Simulation summary

The (0001) surface plane of K2PbBe2F8 (potassium lead beryllium fluoride) (space group #166) was studied in HSE06, as a correction to r2SCAN+rVV10 (remark: the crystal distorts in a learned potential), where its HSE06-calculated ionization energy (IE) equals 6.75 eV and its HSE06 electron affinity equals -0.36 eV.
Within HSE06, as a correction to r2SCAN+rVV10, the (110) surface plane of CuZn2GaTe4 (copper zinc gallium telluride) (space group #121) is found to have a HSE06-calculated ionization energy (IE) of 5.36 eV and a HSE06 electron affinity of the most stable surface of 3.59 eV.
The (011) surface plane of cristobalite-type PON (space group #24) was studied in HSE06, as a correction to r2SCAN (remark: about 0.6 eV less on a face of like energy), where its HSE06-calculated ionization energy (IE) equals 10.01 eV and its HSE06 electron affinity equals 3.27 eV.
The (110) surface of ZnGa2SiP4 (space group I-42m) was studied in HSE06, as a correction to r2SCAN+rVV10, where its HSE06-calculated ionization energy (IE) equals 5.86 eV and its HSE06 electron affinity of the most stable surface equals 3.72 eV.
The (130) surface of BaYCuTe3 (space group Cmcm) was studied in HSE06, as a correction to r2SCAN+rVV10 (remark: about 1.0 eV more on a face of like energy), where its HSE06-calculated ionization energy (IE) equals 4.32 eV and its HSE06 electron affinity equals 3.14 eV.
The (110) surface plane of Cu3PSe3S (space group #8) was studied in HSE06, as a correction to r2SCAN+rVV10, where its HSE06-calculated ionization energy (IE) equals 5.06 eV and its HSE06 electron affinity equals 3.93 eV.
Within HSE06, as a correction to r2SCAN+rVV10, the (011) surface of K2ReF8 (space group Pnma) (remark: about 1.5 eV more on a face of like energy) is found to have a HSE06-calculated ionization energy (IE) of 6.89 eV and a HSE06 electron affinity of the most stable surface of 3.65 eV.
The (0001) surface of ilmenite-type MnGeO3 (space group R-3) was studied in HSE06, as a correction to r2SCAN+U+rVV10, where its HSE06-calculated ionization energy (IE) equals 4.98 eV and its HSE06 electron affinity of the most stable surface equals 1.40 eV.